DFT results

Crystal & System & Theory & Remark & ²H quadrupole coupling constant C_Q [MHz] & Quadrupole asymmetry parameter η \\
\hline
a-InGaZnO$_4$ at a low density of 5.24 g/cm³ & H atom (neighbours In at 1.80 Å (which has 5 O); nearest O at 2.61 and 2.66 Å) at interstitial H (charge -1; as H on metal; nearest metals In at 1.8 Å, Zn at 2.7 Å, Zn at 2.7 Å, Ga at 2.9 Å and Ga at 3.3 Å) & LAK on r2SCAN geometries & such values missed their lab check, which had only other elements; a learned potential made the glass; usually not the lowest form at this charge & 0.049 & 0.04 \\